At the B2GP-PLYP-D3(BJ)//ωB97X-D3(BJ) level, the gas-phase dissociative electron attachment e⁻ + CoF(iPr-amd) → Co(iPr-amd)⁻ + F (iPr-amd: N,N'-diisopropylacetamidinato) (remark: not checked against measurements; a ground state's spin is unsure) shows a thermodynamic energy threshold E_thr at 0 K of 5.38 eV.

According to r²SCAN with HSE06 band edges + a polaron self-interaction correction, K on Al's site in MgAl2O4 spinel (space group Fd-3m) has a ZPL position for electron capture by a center of charge -1 of 4.40 eV, a relaxation energy E_rel (electron capture, initial charge -1) of 1.25 eV, a mean phonon energy Eph for capture of an electron by the -1 charge state of 72 meV, a lower bound on the Huang–Rhys factor S for electron capture in charge state -1 of 17.4, a classical barrier height Eb for radiationless electron capture at defect charge -1 of 1.99 eV and a luminescence band width at 300 K for capture of an electron by the defect with charge -1 of 0.75 eV.

At the PBE0-D3(BJ)/SMD//B3LYP-D4 with no outer waters level, the aqueous conversion of [Hf(C3H2O4)2(OH)(H2O)2]⁻ (pentagonal bipyramidal, singlet, ligand bound by 4 carboxyl O) to [Hf(C3H2O4)2(OH)(H2O)]⁻ (octahedral, singlet, ligand bound by 4 carboxyl O) (balanced by liquid water; ligand, in any protonation state: malonate) (remark: not checked against measurements) shows a standard ΔG at 25 °C of -8.3 kJ mol⁻¹.

At the PBEsol at r²SCAN's lattice level, a P interstitial in cubic indium(III) phosphide (space group F-43m) (charge -1, C2 symmetry, local vibrational mode: the 3rd highest of 4 found about its light atoms, in a phonon gap) (remark: its lab check passed, but had no case like this; may depend on the cell's size and k-points) shows a harmonic vibrational frequency of 256 1/cm.

At the DFT (r2SCAN) level, an O atom (bonded to 1 In and 3 Zn; 2.11 Å from the defect) at an O vacancy (charge +2; the missing O was bonded to 1 In and 3 Zn; nearest metals Zn at 2.2 Å, Zn at 2.2 Å, Zn at 2.3 Å, In at 2.4 Å and Zn at 3.0 Å) in amorphous In-Ga-Zn oxide (In:Ga:Zn = 1:3:6) (remark: such values missed their lab check; a learned potential made the glass; includes a lasting rearrangement of the glass) shows a ¹⁷O C_Q of 1.68 MHz and a quadrupole asymmetry parameter η of 0.30.

According to HSE06 on r²SCAN+rVV10 geometries, HfO2:Sc (Pca2₁, 6.25% cation-site substitution, 1.56% of O sites vacant for charge balance) ((001)-oriented film at 0% epitaxial strain, biaxial, one Hf30Sc2O63 special quasirandom structure, uniform switching through the Pbcm phase, oxygen ions passing through the cation planes) has a theoretical band gap (at the transition state) of 4.9 eV.

According to rev-vdW-DF2, a bilayer of PtSSe (Se-Pt-S from the bottom) on ZrS2 midway between AbC AcB and AbC BaC stacking (sites lettered from the bottom, anions in capitals, strained to a common lattice) (remark: not checked against measurements) has a potential step (top vacuum minus bottom vacuum) of -662.6 mV.

At the PBEsol on r²SCAN geometries level, substitutional rhenium on an tungsten site in a-W4N (mean value over the sites sampled) (remark: not checked against measurements; a learned potential made the glass; sites were chosen for an easy hop of the host's atom) shows a migration barrier into a neighboring W vacancy of 0.84 eV.